Compound & System & Functional & Remark & Result \\
\hline
isolated system of one neutral zirconium atom and one neutral xenon atom & lowest state found, E(AB) − E(A) − E(B) & scalar-relativistic PBE0 & not checked against measurements & interaction energy (0.35 Å apart) 8378.0 eV; interaction energy (0.4 Å apart) 5749.1 eV; interaction energy (0.45 Å apart) 4127.2 eV; interaction energy (0.5 Å apart) 3073.3 eV; interaction energy (0.6 Å apart) 1779.0 eV; interaction energy (0.7 Å apart) 1042.9 eV \\
isolated system of one neutral potassium atom and one neutral vanadium atom & lowest state found, E(AB) − E(A) − E(B) & scalar-relativistic CCSD(T) & not checked against measurements; less sure, as one determinant describes the pair poorly & interaction energy (2 Å apart) 1.857 eV; interaction energy (2.2 Å apart) 0.879 eV; interaction energy (2.4 Å apart) 0.202 eV; interaction energy (2.6 Å apart) -0.212 eV \\
isolated system of one neutral rhodium atom and one neutral rhenium atom & lowest state found, E(AB) − E(A) − E(B) & scalar-relativistic CCSD(T) & not checked against measurements; lacks spin-orbit coupling, which matters here & interaction energy (1.8 Å apart) 1.021 eV \\
isolated system of one neutral rubidium atom and one neutral yttrium atom & lowest state found, E(AB) − E(A) − E(B) & scalar-relativistic PBE0 & not checked against measurements & interaction energy (0.3 Å apart) 9108.6 eV; interaction energy (0.35 Å apart) 6086.4 eV; interaction energy (0.4 Å apart) 4243.3 eV; interaction energy (0.45 Å apart) 3095.0 eV; interaction energy (0.5 Å apart) 2258.6 eV; interaction energy (0.6 Å apart) 1216.7 eV \\
an isolated pair of neutral La and Pt atoms & lowest electronic state found, relative to the separate atoms & scalar-relativistic LDA & not checked against measurements & interaction energy (0.4 Å apart) 9142.5 eV; interaction energy (0.45 Å apart) 6381.3 eV; interaction energy (0.5 Å apart) 4603.0 eV; interaction energy (0.6 Å apart) 2535.0 eV; interaction energy (0.7 Å apart) 1447.3 eV; interaction energy (0.8 Å apart) 864.7 eV \\
isolated system of one neutral chromium atom and one neutral bromine atom & lowest state found, E(AB) − E(A) − E(B) & scalar-relativistic r2SCAN & not checked against measurements & interaction energy (0.25 Å apart) 8857.2 eV; interaction energy (0.3 Å apart) 5798.1 eV; interaction energy (0.35 Å apart) 4004.6 eV; interaction energy (0.4 Å apart) 2721.3 eV; interaction energy (0.45 Å apart) 1904.6 eV; interaction energy (0.5 Å apart) 1378.0 eV \\
isolated system of one neutral magnesium atom and one neutral niobium atom & lowest state found, E(AB) − E(A) − E(B) & scalar-relativistic Hartree-Fock & not checked against measurements & interaction energy (0.5 Å apart) 1002.8 eV; interaction energy (0.6 Å apart) 556.4 eV; interaction energy (0.7 Å apart) 331.8 eV; interaction energy (0.8 Å apart) 213.8 eV; interaction energy (0.9 Å apart) 146.2 eV; interaction energy (1 Å apart) 100.6 eV \\
isolated system of one neutral argon atom and one neutral titanium atom & lowest state found, E(AB) − E(A) − E(B) & scalar-relativistic PBE0 & not checked against measurements & interaction energy (1.1 Å apart) 57.60 eV; interaction energy (1.2 Å apart) 39.55 eV; interaction energy (1.3 Å apart) 27.38 eV; interaction energy (1.4 Å apart) 18.96 eV; interaction energy (1.5 Å apart) 13.06 eV; interaction energy (1.6 Å apart) 8.938 eV \\
isolated system of one neutral potassium atom and one neutral silver atom & lowest state found, E(AB) − E(A) − E(B) & scalar-relativistic CCSD(T) & not checked against measurements & interaction energy (0.7 Å apart) 544.7 eV; interaction energy (0.8 Å apart) 321.3 eV; interaction energy (0.9 Å apart) 196.9 eV; interaction energy (1 Å apart) 125.6 eV; interaction energy (1.1 Å apart) 82.36 eV; interaction energy (1.2 Å apart) 54.78 eV \\
isolated system of one neutral boron atom and one neutral magnesium atom & lowest state found, E(AB) − E(A) − E(B) & scalar-relativistic PBE0 & not checked against measurements & interaction energy (1.3 Å apart) 8.423 eV; interaction energy (1.4 Å apart) 5.677 eV; interaction energy (1.5 Å apart) 3.642 eV; interaction energy (1.6 Å apart) 2.195 eV; interaction energy (1.8 Å apart) 0.582 eV; interaction energy (2 Å apart) -0.235 eV \\
an isolated pair of neutral Rh and Pt atoms & lowest electronic state found, relative to the separate atoms & scalar-relativistic r2SCAN & not checked against measurements; lacks spin-orbit coupling, which matters here & interaction energy (1.8 Å apart) 1.423 eV; interaction energy (2 Å apart) -2.235 eV; interaction energy (2.2 Å apart) -3.185 eV \\
an isolated pair of neutral Ne and Sr atoms & lowest electronic state found, relative to the separate atoms & scalar-relativistic LDA & not checked against measurements & interaction energy (3 Å apart) 0.026 eV; interaction energy (3.25 Å apart) -0.002 eV; interaction energy (3.5 Å apart) -0.017 eV \\
isolated system of one neutral mercury atom and one neutral bismuth atom & lowest state found, E(AB) − E(A) − E(B) & scalar-relativistic PBE0 & not checked against measurements & interaction energy (1 Å apart) 428.9 eV; interaction energy (1.1 Å apart) 276.0 eV \\
an isolated pair of neutral Ar and Cd atoms & lowest electronic state found, relative to the separate atoms & scalar-relativistic r2SCAN & not checked against measurements & interaction energy (0.7 Å apart) 544.3 eV; interaction energy (0.8 Å apart) 325.8 eV; interaction energy (0.9 Å apart) 203.0 eV; interaction energy (1 Å apart) 132.0 eV; interaction energy (1.1 Å apart) 88.74 eV; interaction energy (1.2 Å apart) 60.77 eV \\
an isolated pair of neutral Kr and In atoms & lowest electronic state found, relative to the separate atoms & scalar-relativistic r2SCAN & not checked against measurements & interaction energy (0.3 Å apart) 10506.1 eV; interaction energy (0.35 Å apart) 7147.2 eV; interaction energy (0.4 Å apart) 5052.7 eV; interaction energy (0.45 Å apart) 3558.9 eV; interaction energy (0.5 Å apart) 2577.1 eV; interaction energy (0.6 Å apart) 1466.5 eV \\
isolated system of one neutral nickel atom and one neutral zirconium atom & lowest state found, E(AB) − E(A) − E(B) & scalar-relativistic CCSD(T) & not checked against measurements & interaction energy (0.3 Å apart) 7333.4 eV; interaction energy (0.35 Å apart) 4892.1 eV; interaction energy (0.4 Å apart) 3412.6 eV; interaction energy (0.45 Å apart) 2435.0 eV; interaction energy (0.5 Å apart) 1775.2 eV; interaction energy (0.6 Å apart) 997.8 eV \\
isolated system of one neutral iron atom and one neutral molybdenum atom & lowest state found, E(AB) − E(A) − E(B) & scalar-relativistic CCSD(T) & not checked against measurements & interaction energy (0.7 Å apart) 529.0 eV; interaction energy (0.8 Å apart) 291.6 eV; interaction energy (0.9 Å apart) 166.6 eV; interaction energy (1.2 Å apart) 32.42 eV; interaction energy (1.8 Å apart) 0.276 eV; interaction energy (2 Å apart) -0.236 eV \\
an isolated pair of neutral Ti and Os atoms & lowest electronic state found, relative to the separate atoms & scalar-relativistic CCSD(T) & not checked against measurements & interaction energy (0.9 Å apart) 216.9 eV \\
isolated system of one neutral helium atom and one neutral zinc atom & lowest state found, E(AB) − E(A) − E(B) & scalar-relativistic MP2 & not checked against measurements & interaction energy (0.25 Å apart) 792.1 eV; interaction energy (0.3 Å apart) 512.0 eV; interaction energy (0.35 Å apart) 346.5 eV; interaction energy (0.4 Å apart) 244.4 eV; interaction energy (0.45 Å apart) 178.8 eV; interaction energy (0.5 Å apart) 134.5 eV \\
an isolated pair of neutral Re and Bi atoms & lowest electronic state found, relative to the separate atoms & scalar-relativistic MP2 & not checked against measurements & interaction energy (1 Å apart) 370.7 eV; interaction energy (1.1 Å apart) 239.5 eV \\
isolated system of one neutral magnesium atom and one neutral silicon atom & lowest state found, E(AB) − E(A) − E(B) & scalar-relativistic ωB97M-V & not checked against measurements & interaction energy (2.4 Å apart) -0.748 eV \\
isolated system of one neutral calcium atom and one neutral platinum atom & lowest state found, E(AB) − E(A) − E(B) & scalar-relativistic Hartree-Fock & not checked against measurements; lacks spin-orbit coupling, which matters here & interaction energy (1.6 Å apart) 9.720 eV; interaction energy (1.8 Å apart) 3.690 eV; interaction energy (2 Å apart) 1.123 eV \\
isolated system of one neutral silicon atom and one neutral lead atom & lowest state found, E(AB) − E(A) − E(B) & scalar-relativistic ωB97M-V & not checked against measurements; lacks spin-orbit coupling, which matters here & interaction energy (1 Å apart) 138.2 eV; interaction energy (1.1 Å apart) 88.58 eV; interaction energy (1.2 Å apart) 57.65 eV; interaction energy (1.3 Å apart) 37.74 eV; interaction energy (1.4 Å apart) 24.57 eV; interaction energy (1.5 Å apart) 15.69 eV \\
isolated system of one neutral silicon atom and one neutral potassium atom & lowest state found, E(AB) − E(A) − E(B) & scalar-relativistic MP2 & not checked against measurements & interaction energy (0.15 Å apart) 9542.9 eV; interaction energy (0.2 Å apart) 5487.2 eV; interaction energy (0.25 Å apart) 3455.6 eV; interaction energy (0.3 Å apart) 2357.1 eV; interaction energy (0.35 Å apart) 1708.0 eV; interaction energy (0.4 Å apart) 1221.3 eV \\